[DFT (r2SCAN)] Zn2AlCr3S8 (R-3m), at 300 K: lattice thermal conductivity (κ_l) along [100] = 19 W m-1 K-1, κ_L along b = 19 W m-1 K-1, lattice thermal conductivity κ_l in the c direction = 17 W m-1 K-1
[DFT (r2SCAN)] Ba4InSbO8 (Cmmm), at 300 K: lattice thermal conductivity (κ_l) along [100] = 3.7 W m-1 K-1, κ_L along b = 3.1 W m-1 K-1, lattice thermal conductivity κ_l in the c direction = 3.6 W m-1 K-1